- Co₂AgCu (I4/mmm): HSE06 hybrid DFT mean density of states in a window of roughly ±0.2 eV centred on E_F 0.266 states/eV per atom, electron spin polarization in an energy window around E_F -18.29 %
- Hf₄Ta₃MoNb₄ (I4mm): r2SCAN meta-GGA ρ_calc 12.47 g cm⁻³, average distance from each atom to its closest neighbor 2.845 Å, unit-cell edge length a 4.709 Å, lattice parameter c 20.71 Å, average distance d_avg from Ta to the 13 nearest atoms 3.043 Å, average distance d_avg from Mo to the 13 nearest atoms 3.032 Å
- RuNbO₄(001) (P-42₁m), 11.5 Å thick: HSE06 hybrid DFT ionization potential 5.12 eV
- Zr3NO (R-3), neutral Zr interstitial, 30-atom cell: r2SCAN meta-GGA mean density of states in a window of roughly ±0.4 eV centred on E_F 0.410 states/eV per atom
- AsSeCl (P3m1): HSE06+D3(BJ) calculated smallest direct gap 1.754 eV, orientationally averaged effective hole mass (harmonic average) 0.817 m0
- CuZnAs(0001) (P-3m1), 14.4 Å thick: MVS work function Φ 5.40 eV
- MnFe7 (Cmmm): r2SCAN meta-GGA (remark: doubtful) heat of formation 0.06 eV/atom
- ordered In₀.₈Al₀.₂As₀.₄Sb₀.₆ (Imm2): PET-MAD-S 1.6 (machine-learned potential) bulk modulus K 49 GPa
- PtAgF4 (Fmmm), Hg substituting for Ag, 1 in 4: rMS-RPBEl mean density of states in a window of roughly ±0.4 eV centred on E_F 0.940 states/eV per atom
- GdCuO₂ (R-3m): DFT (PBEsol) C33 263.8 GPa, C44 12.21 GPa, largest local spin magnetic moment μ_spin 6.843 μ_B, ν_VRH 0.382
- ordered Ga₀.₄Al₀.₆As₀.₄Sb₀.₆(11-20) (R3m), 4.2 Å thick: r2SCAN meta-GGA ionization potential 5.43 eV
- Pd₅GaP (P4/mmm): r2SCAN meta-GGA mean density of states in a window of roughly ±0.4 eV centred on E_F 0.172 states/eV per atom
- W₂TiMoTe₈ (Pmm2), Te(W) (q = 0) center (site 1 of 2), 24-atom simulation cell: r2SCAN-L mean density of states in a window of roughly ±0.4 eV centred on E_F 0.580 states/eV per atom
- OsOCl₂ (Immm), 2D sheet, 1 layer thick: r2SCAN meta-GGA (remark: doubtful) work function Φ 5.15 eV
- La2PdAl6 (P-3m1): PET-OMAD-S (machine-learned potential) polycrystalline shear modulus in the Voigt-Reuss-Hill approximation 43.77 GPa, E_VRH 110.7 GPa, C11 139.3 GPa, C12 50.97 GPa, C13 47.40 GPa, C33 134.8 GPa
- ZnCdSb2Te4Cl2 (C2/m): PET-MAD-S 1.6 (machine-learned potential) atomic volume 30.8 Å^3/atom